Simulation summary

Task: estimate the PBEsol ΔSCF on r2SCAN+rVV10 geometries result for a surface Si atom (bonded to H, 2 Si and Ge, and to B of the adsorbate; 0.2 Å below the adsorbate-free surface's top heavy atom) beside intact adsorbed BH3 on (2×1)-reconstructed Si₀.₅Ge₀.₅(100) with each dimer atom capped by a single H (at a coverage of 0.82/nm²) (remark: its lab check passed, but had no case like this; one random arrangement of the alloy).
Answer: core-level Si 2p3/2 binding energy (from the vacuum level of the adsorbate-free surface, calibrated to one measured line) 104.88 eV and core-level Si 2p3/2 binding-energy shift (relative to the substrate's own line) 0.80 eV

Q: What does RPBE ΔSCF on r2SCAN+rVV10 geometries give for a Si atom (in ClH2Si; bonded to 2 H and Cl, and to Pt of the surface) of the adsorbed product of the step SiH2Cl2 → SiH2Cl* + Cl* on pristine Pt(111) (at a coverage of 0.94/nm²) (remark: its lab check passed, but had no case like this; the program warned about the relaxation's electronic state; the product may have lower forms)?
A: The core-level Si 2p3/2 binding energy (from the Fermi level, calibrated to one measured line) is 100.17 eV.

Q: What does r2SCAN ΔSCF on r2SCAN+rVV10 geometries give for a Si atom (in I2Si; bonded to 2 I, and to Ta of the surface) of reacted SiI4 (split into I2Si (on Ta) and 2 × I (on Ta)) on bare, distorted (100) surface of cubic TaN (at a coverage of 0.65/nm²) (remark: its lab check passed, but had no case like this; the thin slab distorts; the surface is metastable, as it has a lower form; the slab is probably too thin, so it may be 0.4 eV off; other products may be lower)?
A: The core-level Si 2p3/2 binding energy (from the Fermi level, calibrated to one measured line) is 99.62 eV.

Q: What does PBEsol ΔSCF on r2SCAN+rVV10 geometries give for a Si atom (in CH3Cl2Si; bonded to C and 2 Cl, and to O of the surface) of reacted SiMeCl3 (split into CH3Cl2Si (on O and Zr) and Cl (on Zr)) on clean (1̄11) face of ZrO₂ in the monoclinic phase (at a coverage of 0.75/nm²) (remark: its lab check passed, but had no case like this; other products may be lower)?
A: The core-level Si 2p3/2 binding energy (from the vacuum level of the adsorbate-free surface, calibrated to one measured line) is 107.87 eV.

Q: What does PBEsol ΔSCF on r2SCAN+rVV10 geometries give for a surface Si atom (bonded to 4 Ni and Si, and to N of the adsorbate; 0.1 Å above the adsorbate-free surface's top heavy atom; one of 3 alike) beside reacted Sn(NMe2)4 (split into C6H18N3Sn (on Ni and Si) and C2H6N (on Si)) on clean (010) face of orthorhombic NiSi (Pnma, shortest axis b) (at a coverage of 0.44/nm²) (remark: its lab check passed, but had no case like this; the thin slab distorts; the surface is metastable, as it has a lower form; other products may be lower)?
A: The core-level Si 2p3/2 binding energy (from the Fermi level, calibrated to one measured line) is 99.88 eV and the core-level Si 2p3/2 binding-energy shift (relative to the substrate's own line) is 0.12 eV.

Q: What does PBEsol ΔSCF on r2SCAN+rVV10 geometries give for a surface Si atom (bonded to H and 2 Si, and to Br of the adsorbate; 1.6 Å below the adsorbate-free surface's top heavy atom) beside reacted Br2 (split into 2 × Br (on Si)) on Si(100)-(2×1), with one OH and one H on each dimer, and every OH on the same side of the row (coverage 0.85 per nm²) (remark: its lab check passed, but had no case like this; the surface is metastable, as it has a lower form; other products may be lower)?
A: The core-level Si 2p3/2 binding energy (from the vacuum level of the adsorbate-free surface, calibrated to one measured line) is 104.68 eV and the core-level Si 2p3/2 binding-energy shift (relative to the substrate's own line) is 0.97 eV.

Task: estimate the PBEsol ΔSCF on r2SCAN+rVV10 geometries result for a Si atom (in Cl5Si2; bonded to 2 Cl and Si, and to O of the surface) of the adsorbed product of the step O-H* + Si2Cl6 → O-Si(SiCl3)Cl2* + HCl (SiCl3 = trichlorosilyl) on (0001)-oriented crystalline SiO₂ (α-quartz) with 9.7 geminal surface hydroxyls per nm² (at a coverage of 0.70/nm²) (remark: its lab check passed, but had no case like this; the product may have lower forms).
Answer: core-level Si 2p3/2 binding energy (from the vacuum level of the adsorbate-free surface, calibrated to one measured line) 108.40 eV and core-level Si 2p3/2 binding-energy shift (relative to the substrate's own line) -0.04 eV

Q: What does PBEsol ΔSCF on r2SCAN+rVV10 geometries give for a Si atom (in ClH2Si; bonded to 2 H and Cl, and to O of the surface) of reacted SiH2Cl2 (split into ClH2Si (on O) and Cl (with no bond to the surface)) on AlN(0001), with OH on three in four of the top Al atoms and H2O on the rest (coverage 1.00 per nm²) (remark: its lab check passed, but had no case like this; the slab has an unscreened polarization field; the surface is metastable, as it has a lower form; the slab's own field lowers the top's lines by roughly 0.55 eV against the substrate's; other products may be lower)?
A: The core-level Si 2p3/2 binding energy (from the vacuum level of the adsorbate-free surface, calibrated to one measured line) is 106.25 eV.